Simulation summary

Task: estimate the LC-ωPBE-D3(BJ)/SMD//B3LYP-D4 result for the cleavage of the Ge–O bond by HF in water for the Ge(OH)-OGeOH cluster model of GeO (+3 explicit H2O, 1 M etchant, associative route, 2nd alternative to the lowest route found) (remark: this method missed its lab check; rough, as a constrained structure stands in for a saddle).
Answer: Gibbs energy barrier at 25 °C (largest rise from the reactants or any minimum reached first) 30.6 kJ/mol

Q: What does DLPNO-CCSD(T)/CBS//B3LYP-D4 plus ωB97M-V/SMD solvation give for the splitting of the silicon model compound SiH2(SiH3)-SiH3 at the Si-Si bond by the OH⁻ anion in water (4 added explicit waters, c(etchant) = 1 mol/L, along the associative path) (remark: this method missed its lab check)?
A: The Gibbs energy barrier at 25 °C (largest rise from the reactants or any minimum reached first) is 58.8 kJ/mol and the log10 of the Eyring rate per bond in s⁻¹ (25 °C, 1 mol/L of etchant) is 2.5.

Q: What does ωB97M-V/SMD//B3LYP-D4 give for the aqueous cleavage of the Ti-O bond of Ti(OH)3-OTi(OH)3 (a cluster model of TiO2) by HF2⁻ with NH4⁺ (3 further explicit waters, etchant at 1 mol/L, its parts already together, an alternative to the lowest path found, a path on which the metal first binds the new group) (remark: this method missed its lab check; the metal has fewer neighbors than in many solids, so may react far more easily than its film; the metal may hold too few waters; ωB97M-V's barriers on metals are below measured ones; forms with a further bridge, which can be much lower, were left out)?
A: The Gibbs energy barrier at 25 °C (largest rise from the reactants or any minimum reached first) is 61.7 kJ/mol.

Q: What does ωB97M-V/SMD//B3LYP-D4 give for the cleavage of the Al–N bond by aqueous F⁻ in the Al(OH)F(H2O)-NHAl(OH)2(H2O) cluster model of AlN (3 extra explicit H2O, [etchant] = 1 M, incoming ligand coordinates to the metal first) (remark: this method missed its lab check; the metal has fewer neighbors than in many solids, so may react far more easily than its film; the metal may hold too few waters; ωB97M-V's barriers on metals are below measured ones; forms with a further bridge, which can be much lower, were left out)?
A: The Gibbs energy barrier at 25 °C (largest rise from the reactants or any minimum reached first) is 46.8 kJ/mol and the log10 of the Eyring rate per bond in s⁻¹ (25 °C, 1 mol/L of etchant) is 4.6.

Task: estimate the ωB97M-V/SMD//B3LYP-D4 result for the wet-etch step in which aqueous HF2⁻ and NH4⁺ together break the Si-Ge bond of the SiGe model SiH(GeH3)2-GeH3 (1 M pre-complexed etchant, +3 explicit H2O, associative route, alternative to the lowest route found) (remark: this method missed its lab check; ωB97M-V's barriers for Ge and SiGe are far above those from measured etch rates).
Answer: Gibbs energy barrier at 25 °C (largest rise from the reactants or any minimum reached first) 101.1 kJ/mol

Task: estimate the PBE0-D3(BJ)/SMD//B3LYP-D4 result for the aqueous oxidation of the Si-Si bond of SiF-Si at a corner of a ten-atom cage cut from silicon and capped with H, as on a (111) face (a cluster model of silicon) by ClO⁻ (3 further explicit waters, etchant at 1 mol/L, multistep oxidation) (remark: this method missed its lab check; the vibrations don't confirm a saddle; only the oxidant's O transfer was searched, and its Cl transfer may be much faster).
Answer: Gibbs energy barrier at 25 °C (largest rise from the reactants or any minimum reached first) 45.7 kJ/mol and log10 of the Eyring rate per bond in s⁻¹ (25 °C, 1 mol/L of etchant) 4.8

Q: What does LC-ωPBE-D3(BJ)/SMD//B3LYP-D4 give for the aqueous oxidation of the Cd-Te bond of Cd(OH)(H2O)2-TeH (a cluster model of CdTe) by H2O2 (3 further explicit waters, etchant at 1 mol/L, multistep oxidation) (remark: this method missed its lab check; B3LYP-D4 and ωB97M-V disagree, so the saddle may be misplaced; the metal has fewer neighbors than in many solids, so may react far more easily than its film; the metal may hold too few waters; ωB97M-V's barriers on metals are below measured ones)?
A: The Gibbs energy barrier at 25 °C (largest rise from the reactants or any minimum reached first, even off the path) is 122.4 kJ/mol and the log10 of the Eyring rate per bond in s⁻¹ (25 °C, 1 mol/L of etchant) is -8.6.

Task: estimate the ωB97M-V/C-PCM//B3LYP-D4 result for the aqueous oxidation of the Si-Si bond of SiF3-SiH2PH2 (a cluster model of phosphorus-doped silicon) by peracetic acid (reactants plus 3 explicit H2O, etchant conc. 1 M, multistep oxidative route) (remark: this method missed its lab check).
Answer: Gibbs energy barrier at 25 °C (largest rise from the reactants or any minimum reached first) 69.1 kJ/mol and log10 of the Eyring rate per bond in s⁻¹ (25 °C, 1 mol/L of etchant) 0.7

Task: estimate the r2SCAN-D4/SMD//B3LYP-D4 result for H3O⁺-assisted hydrolysis of Si(GeH3)3–GeH3 (a cluster mimicking SiGe) at the Si–Ge bond in water (3 additional explicit water molecules, 1 M etchant, direct pathway without adduct formation) (remark: this method missed its lab check; probably too high, as the hydronium must stay beside the bond; ωB97M-V's barriers for Ge and SiGe are far above those from measured etch rates).
Answer: Gibbs energy barrier at 25 °C (largest rise from the reactants or any minimum reached first) 189.8 kJ/mol and log10 of the Eyring rate per bond in s⁻¹ (25 °C, 1 mol/L of etchant) -20.5

Q: What does DLPNO-CCSD(T)/CBS//B3LYP-D4 plus ωB97M-V/SMD solvation give for the aqueous cleavage of the Zr-N bond of ZrF3-NH2 (a cluster model of the oxidised surface of a nitride of Zr) by HCl (3 further explicit waters, etchant at 1 mol/L, its parts already together, a path on which the metal first binds the new group) (remark: this method missed its lab check; the metal has fewer neighbors than in many solids, so may react far more easily than its film; the metal may hold too few waters; ωB97M-V's barriers on metals are below measured ones)?
A: The Gibbs energy barrier at 25 °C (largest rise from the reactants or any minimum reached first) is 43.5 kJ/mol and the log10 of the Eyring rate per bond in s⁻¹ (25 °C, 1 mol/L of preassociated etchant) is 5.2.

Task: estimate the r2SCAN-D4/SMD//B3LYP-D4 result for the cleavage of the Ga–P bond by H3PO4 in water for the Ga(OH)2(H2O)-PH2 cluster model of GaP (4 extra explicit H2O, [etchant] = 1 M, incoming ligand coordinates to the metal first) (remark: this method missed its lab check; the metal has fewer neighbors than in many solids, so may react far more easily than its film; the metal may hold too few waters; ωB97M-V's barriers on metals are below measured ones).
Answer: Gibbs energy barrier at 25 °C (largest rise from the reactants or any minimum reached first) 52.0 kJ/mol and log10 of the Eyring rate per bond in s⁻¹ (25 °C, 1 mol/L of etchant) 3.7

Q: What does ωB97M-V/C-PCM//B3LYP-D4 give for the aqueous oxidation of the Ge-Ge bond of Ge(OGeH3)3-GeH3 (a cluster model of germanium under its native oxide) by H2O2 (reactants plus 3 explicit H2O, etchant conc. 1 M, multistep oxidative route) (remark: this method missed its lab check; ωB97M-V's barriers for Ge and SiGe are far above those from measured etch rates)?
A: The Gibbs energy barrier at 25 °C (largest rise from the reactants or any minimum reached first) is 120.9 kJ/mol and the log10 of the Eyring rate per bond in s⁻¹ (25 °C, 1 mol/L of etchant) is -8.4.